Simulation summary

1. germanium carbide (P3m1), -1.5% equibiaxial strain in (0001): SevenNet-l3i5+D3(BJ) (machine-learned potential) energy relative to the unstrained structure 7.811 meV atom⁻¹, average in-plane normal stress (+ tensile, − compressive) -7.272 GPa
2. rock-salt RbF (Fm-3m), -1% biaxial strain in the (110) plane: PBE+D4 energy relative to the unstrained structure 0.718 meV atom⁻¹, average in-plane normal stress (+ tensile, − compressive) -0.499 GPa
3. InSc2AlO6 (R3), +0.5% equibiaxial strain in (0001): DFT-PBE (remark: doubtful: it includes the strain energy of another functional's geometry) energy relative to the unstrained structure -4.824 meV atom⁻¹
4. Fe2Co3Pt (Cmmm), -2% uniaxial strain along [001]: EAM (force field) energy relative to the unstrained structure 1.440 meV atom⁻¹, σ_uniaxial (tensile > 0) -2.025 GPa